DFT results

With r²SCAN, we obtain for SiO₂ in I4/mcm, #140 an electron effective mass of 0.63 m0. As measured, SiO2 (amorphous) has an electron mass of 0.5 m_e (film, tunnelling effective mass, thermally grown thin oxide, Fowler-Nordheim tunnelling). With r²SCAN+rVV10, we obtain for SnGe₃S₄ in Pm, #6 an electron effective mass of 0.64 m0. With r²SCAN+rVV10, we obtain for Nb₃SI₄Br₃ in P3m1, #156 an electron effective mass of 2.60 m0. With r²SCAN, we obtain for BaZnSi₃O₈ in P1̄, #2 an electron effective mass of 0.48 m0. With r²SCAN+rVV10, we obtain for C11H7BF9N3 in P21 an electron effective mass of 24.00 m0. With r²SCAN+U, we obtain for CoP4O12 in P-1 an electron effective mass of 28.00 m0. With r²SCAN+rVV10, we obtain for RbTl₂IF₂ in P2₁/m, #11 an electron effective mass of 0.81 m0. With r²SCAN, we obtain for Zn4Ta2O9 in P-3c1 an electron effective mass of 0.57 m0.